- zinc orthotitanate (Imma, no. 74): r²SCAN formation energy per atom -2.3 eV/atom; vs measured: Zn2TiO4 (Fd-3m): formation enthalpy = -1650 kJ/mol, or -2.4426 eV/atom (298 K)
- TlSeCN (P4/nmm, no. 129): r2SCAN+rVV10 formation energy per atom 0.1 eV/atom